| compound | symmetry | functional | result | experiment |
|---|---|---|---|---|
| Co₇Sc₄Ge₆ | Im-3m, No. 229 | DFT (LDA) | lattice parameter along the a axis 7.660 Å; volumetric mass density 7.596 g/cc; mean nearest-neighbour distance 2.457 Å; minimum first-shell distance around Ge 2.376 Å; largest Ge–ligand distance in the first coordination shell 2.424 Å | a = 7.85 Å (U4Re7Si6 type) |
| Si5C3Ge2 | Cm | PET-OMat-S (machine-learned potential) | average volume per atom 14.1 Å^3/atom | - |